{"compound": "wurtzite AlN with Zn on 8.33% of the cation sites and Ta on 4.17% of the cation sites", "system": "stress-free, one quasi-random Al42Zn4Ta2N48 cell, uniform polarization reversal through the layered hexagonal structure", "method": "r2SCAN+rVV10", "V/N_cation at the transition state [Å³]": 20.10, "(c/a)_TS": 1.292, "calculated energy band gap (at the transition state) [eV]": 2.10}
{"compound": "Hf₀.₅Zr₀.₅O₂ (Pca2₁) doped with Ce at 6.25% of the cation sublattice", "system": "(111) film at -3% biaxial strain, one quasi-random Hf15Zr15Ce2O64 cell, uniform polarization reversal with oxygen crossing the cation planes, through Pbcm", "method": "r2SCAN+rVV10", "V/N_cation at the transition state [Å³]": 32.28, "calculated energy band gap (at the transition state) [eV]": 2.37}
{"compound": "layer-ordered wurtzite GaN with Sc on 41.7% of cation sites, all in every second (0001) cation layer", "system": "stress-free, Ga28Sc20N48 cell", "method": "r2SCAN+rVV10", "cell volume per cation [Å³]": 25.08, "c-to-a ratio": 1.574, "⟨u⟩": 0.3863}
{"compound": "wurtzite Al0.67Sc0.33N with Ga on 16.7% of the cation sites", "system": "(0001) film at +3% biaxial strain, one quasi-random Al24Sc16Ga8N48 cell, lowest unconstrained path found for polarization reversal in 48 formula units", "method": "r2SCAN+rVV10", "V/N_cation at the transition state [Å³]": 23.55, "(c/a)_TS": 1.424, "calculated energy band gap (at the transition state) [eV]": 2.55}
{"compound": "polar orthorhombic (Pca21) HfO2 with Y on 12.5% of the cation sites, Ge on 6.25% of the cation sites and compensating vacancies on 3.12% of the O sites", "system": "stress-free, one quasi-random Hf26Y4Ge2O62 cell, lowest unconstrained path found for polarization reversal in 32 formula units", "method": "r2SCAN+rVV10", "V/N_cation at the transition state [Å³]": 33.75, "calculated energy band gap (at the transition state) [eV]": 4.06}
{"compound": "polar orthorhombic HfO₂ (space group 29) with cation-site Ba at 3.12% and compensating O vacancies on 1.56% of the O sublattice", "system": "(111) film at 0% biaxial strain, one quasi-random Hf31BaO63 cell, uniform polarization reversal with the polar and spacer layers swapping roles", "method": "r2SCAN+rVV10", "remark": "another path to the same state is lower", "V/N_cation at the transition state [Å³]": 34.93, "calculated energy band gap (at the transition state) [eV]": 4.61}
{"compound": "P42/nmc HfO₂ containing 6.25 cation% Y, compensating O vacancies on 1.56% and further uncompensated O vacancies on 1.56% of the O sites", "system": "stress-free, one quasi-random Hf30Y2O62 cell", "method": "r2SCAN+rVV10", "remark": "the tetragonal cell is distorted, and is tetragonal only on average; the atoms moved further after the cell was relaxed, which leaves some stress", "cell volume per cation [Å³]": 33.11}
{"compound": "wurtzite Al0.83Sc0.17N with compensating vacancies on 4.17% of the cation sites and compensating vacancies on 4.17% of the N sites", "system": "stress-free, one quasi-random Al38Sc8N46 cell, uniform polarization reversal through the layered hexagonal structure", "method": "r2SCAN+rVV10", "V/N_cation at the transition state [Å³]": 20.91, "(c/a)_TS": 1.303, "calculated energy band gap (at the transition state) [eV]": 1.46}
{"compound": "wurtzite AlN with Mg on 2.08% of the cation sites and O on 2.08% of the anion sites", "system": "stress-free, one quasi-random Al47MgN47O cell, uniform polarization reversal through the layered hexagonal structure", "method": "r2SCAN+rVV10", "V/N_cation at the transition state [Å³]": 19.65, "(c/a)_TS": 1.305, "calculated energy band gap (at the transition state) [eV]": 3.87}
{"compound": "wurtzite ZnO with Li on 8.33% of the cation sites and Ga on 8.33% of the cation sites", "system": "stress-free, one quasi-random Zn40Li4Ga4O48 cell, uniform polarization reversal through the layered hexagonal structure", "method": "r2SCAN+rVV10", "V/N_cation at the transition state [Å³]": 22.11, "(c/a)_TS": 1.305, "calculated energy band gap (at the transition state) [eV]": 1.28}
{"compound": "Pca21-phase ZrO₂ doped with 3.12% Ga and 3.12% Sc (cation-site basis) and containing 1.56% compensating O vacancies (O-site basis)", "system": "stress-free, one quasi-random Zr30GaScO63 cell", "method": "r2SCAN+rVV10", "cell volume per cation [Å³]": 33.78, "d_polar, anion average, referenced to fluorite sites [Å]": 0.262}
{"compound": "antipolar orthorhombic (Pbca) HfO2 with Al on 6.25% of the cation sites, Ti on 3.12% of the cation sites and compensating vacancies on 1.56% of the O sites", "system": "stress-free, one quasi-random Hf29Al2TiO63 cell", "method": "r2SCAN+rVV10", "cell volume per cation [Å³]": 32.33}
{"compound": "tetragonal polymorph of ZrO₂ (P42/nmc) with titanium replacing 6.25% of the host cations", "system": "clamped to the polar phase's (111) plane at -2% biaxial strain, in its own lowest orientation, one quasi-random Zr30Ti2O64 cell", "method": "r2SCAN+rVV10", "cell volume per cation [Å³]": 33.44, "σin-plane, mean (+ tensile, − compressive) [GPa]": -2.1}
{"compound": "zinc blende AlN doped with 4.17% Er on the cation sites", "system": "stress-free, one quasi-random Al46Er2N48 cell", "method": "r2SCAN+rVV10", "cell volume per cation [Å³]": 21.29}
{"compound": "P42/nmc tetragonal HfO₂, Ca on 9.38% of cation sites, compensating O vacancies on 4.69% of O sites", "system": "stress-free, one quasi-random Hf29Ca3O61 cell", "method": "r2SCAN+rVV10", "remark": "the tetragonal cell is distorted, and is tetragonal only on average; nearer to cubic than to tetragonal", "cell volume per cation [Å³]": 33.19}
{"compound": "Pca2₁ ZrO₂ with an uncompensated oxygen-vacancy concentration of 3.12% of the O sublattice", "system": "stress-free, Zr32O62 cell", "method": "r2SCAN+rVV10", "cell volume per cation [Å³]": 33.77, "d_polar, anion average, referenced to fluorite sites [Å]": 0.307}
{"compound": "polar orthorhombic ZrO₂ (space group Pca2₁)", "system": "(111) film at -3% biaxial strain", "method": "r2SCAN+rVV10", "cell volume per cation [Å³]": 32.71, "d_polar, anion average, referenced to fluorite sites [Å]": 0.312, "σin-plane, mean (+ tensile, − compressive) [GPa]": -13.3}
{"compound": "B-substituted wurtzite Ga₀.₇₅Sc₀.₂₅N (16.7% cation-site substitution)", "system": "stress-free, one quasi-random Ga28Sc12B8N48 cell, uniform polarization reversal through the layered hexagonal structure", "method": "r2SCAN+rVV10", "V/N_cation at the transition state [Å³]": 22.46, "(c/a)_TS": 1.490, "calculated energy band gap (at the transition state) [eV]": 2.20}
{"compound": "Hf₀.₅Zr₀.₅O₂ (Pca2₁) doped with Ge at 6.25% of the cation sublattice", "system": "(111) film at 0% biaxial strain, one quasi-random Hf15Zr15Ge2O64 cell, uniform polarization reversal through the tetragonal structure", "method": "r2SCAN+rVV10", "V/N_cation at the transition state [Å³]": 33.58, "calculated energy band gap (at the transition state) [eV]": 4.59}
{"compound": "polar orthorhombic ZrO₂ (space group 29) with cation-site Sr at 3.12% and compensating O vacancies on 1.56% of the O sublattice", "system": "(111) film at 0% biaxial strain, one quasi-random Zr31SrO63 cell", "method": "r2SCAN+rVV10", "cell volume per cation [Å³]": 34.15, "d_polar, anion average, referenced to fluorite sites [Å]": 0.282, "σin-plane, mean (+ tensile, − compressive) [GPa]": 0.0}
{"compound": "cubic zinc-blende AlN with 8.33% of the cations substituted by Zn and 8.33% by Ti", "system": "stress-free, one quasi-random Al40Zn4Ti4N48 cell", "method": "r2SCAN+rVV10", "cell volume per cation [Å³]": 21.31}
{"compound": "polar orthorhombic (Pca21) ZrO2 with Gd on 6.25% of the cation sites, Ge on 3.12% of the cation sites and compensating vacancies on 1.56% of the O sites", "system": "stress-free, one quasi-random Zr29Gd2GeO63 cell, uniform polarization reversal with oxygen crossing the cation planes, through Pbcm", "method": "r2SCAN+rVV10", "remark": "4f levels left out", "V/N_cation at the transition state [Å³]": 33.44, "calculated energy band gap (at the transition state) [eV]": 3.89}
{"compound": "B3 (zinc blende) GaN with compensating vacancy fractions of 2.08% on the cation site and 2.08% on the N site", "system": "stress-free, Ga47N47 cell", "method": "r2SCAN+rVV10", "cell volume per cation [Å³]": 22.56, "net spin magnetic moment of the simulation cell, parallel initial spins [Bohr magnetons]": 2}
{"compound": "polar orthorhombic (Pca21) ZrO₂ with Y on 6.25% of the cation sites and Ta on 6.25% of the cation sites", "system": "(001) film at +2% biaxial strain, one quasi-random Zr28Y2Ta2O64 cell, uniform polarization reversal with oxygen crossing the cation planes, through Pbcm", "method": "r2SCAN+rVV10", "V/N_cation at the transition state [Å³]": 33.83, "calculated energy band gap (at the transition state) [eV]": 3.85}
{"compound": "wz-AlN:Mg,Si with 12.5% Mg and 12.5% Si as percentages of all cation sites", "system": "stress-free, one quasi-random Al36Mg6Si6N48 cell", "method": "r2SCAN+rVV10", "cell volume per cation [Å³]": 20.91, "c-to-a ratio": 1.600, "⟨u⟩": 0.3820}
{"compound": "polar orthorhombic ZrO₂ (space group 29) with cation-site Ba at 3.12% and compensating O vacancies on 1.56% of the O sublattice", "system": "(001) film at 0% biaxial strain, one quasi-random Zr31BaO63 cell, lowest unconstrained path found for polarization reversal in 32 formula units", "method": "r2SCAN+rVV10", "V/N_cation at the transition state [Å³]": 34.32, "calculated energy band gap (at the transition state) [eV]": 4.23}
{"compound": "wz-GaN:Zn,Mo with 6.25% Zn and 2.08% Mo as percentages of all cation sites", "system": "stress-free, one quasi-random Ga44Zn3MoN48 cell, lowest unconstrained path found for polarization reversal in 48 formula units", "method": "r2SCAN+rVV10", "V/N_cation at the transition state [Å³]": 23.37, "(c/a)_TS": 1.645, "calculated energy band gap (at the transition state) [eV]": 1.27}
{"compound": "HfO₂ in the tetragonal P42/nmc structure with Y replacing 12.5% of the cations and F replacing 6.25% of the anions", "system": "stress-free, one quasi-random Hf28Y4O60F4 cell", "method": "r2SCAN+rVV10", "remark": "the tetragonal cell is distorted, and is tetragonal only on average", "cell volume per cation [Å³]": 33.90}
{"compound": "B-substituted wurtzite AlN (8.33% cation-site substitution)", "system": "(0001) film at -3% biaxial strain, one quasi-random Al44B4N48 cell", "method": "r2SCAN+rVV10", "cell volume per cation [Å³]": 19.04, "c-to-a ratio": 1.679, "⟨u⟩": 0.3742, "σin-plane, mean (+ tensile, − compressive) [GPa]": -17.2}
{"compound": "layered hexagonal (held flat) ZnO with Li on 25% of the cation sites and Sc on 25% of the cation sites", "system": "stress-free, one quasi-random Zn24Li12Sc12O48 cell", "method": "r2SCAN+rVV10", "cell volume per cation [Å³]": 22.89, "c-to-a ratio": 1.249}
{"compound": "polar orthorhombic (Pca21) ZrO2 with Ni on 3.12% of the cation sites and compensating vacancies on 1.56% of the O sites", "system": "stress-free, one quasi-random Zr31NiO63 cell, uniform polarization reversal through the tetragonal structure", "method": "r2SCAN+rVV10", "V/N_cation at the transition state [Å³]": 33.89, "calculated energy band gap (at the transition state) [eV]": 2.31}
{"compound": "layered hexagonal (held flat) GaN with La on 8.33% of the cation sites", "system": "clamped to the wurtzite phase's (0001) plane at +1% biaxial strain, one quasi-random Ga44La4N48 cell", "method": "r2SCAN+rVV10", "cell volume per cation [Å³]": 24.04, "c-to-a ratio": 1.572, "σin-plane, mean (+ tensile, − compressive) [GPa]": -9.4}